DFT results

TlInSSe (space group No. 123) (pressure: 2 GPa) was studied in PBE, where its a equals 4.113 Å, its c-axis length equals 5.776 Å, its ρ_calc equals 7.313 g/cc, its mean nearest-neighbour distance equals 2.888 Å, its minimum first-shell coordination distance d_min of Tl equals 2.888 Å and its longest Tl bond length in the first coordination shell equals 2.908 Å.